At the r2SCAN level, Hf2Ni2Cu in Immm shows an avg. Bader vol. (Hf) of 14.5 Å^3, an avg. Bader vol. (Ni) of 15.9 Å^3 and an avg. Bader vol. (Cu) of 14.5 Å^3.

According to r2SCAN, Fe<sub>7</sub>Ge (iron germanide) in No. 139 has an avg. Bader vol. (Fe) of 11.8 Å^3 and an avg. Bader vol. (Ge) of 14.6 Å^3.